Calculated properties

HSE06-D3(BJ)//r2SCAN+rVV10 predicts that the reaction O-H* + Mo(C6H6)2 → O-Mo(C6H6)(C6H6·H)* at a full inhibitor layer of acetic acid (bound by AcOH + OH* → C2H3O2* + H2O; 3.4 per nm²) on a-SiO₂ (4.1 OH/nm²) (1.45 nm² supercell) (remark: not checked against measurements; one patch of a glass that a learned potential made; the slab has a lower form) has an activation barrier relative to the adsorbed state of 2.96 eV. LAK on r2SCAN geometries predicts that a Ga atom (bonded to 5 O; 3.86 Å from the defect) at an O vacancy holding two H (charge +2; as one H on metal and a hydroxyl; the missing O was bonded to 1 In, 1 Ga and 1 Zn; nearest metals Ga at 1.8 Å, In at 2.4 Å, Zn at 2.5 Å, Zn at 3.0 Å and Ga at 3.6 Å) in amorphous InGaZnO4 (remark: such values missed their lab check; a learned potential made the glass) has a ⁷¹Ga quadrupolar coupling constant C_Q of -16.5 MHz.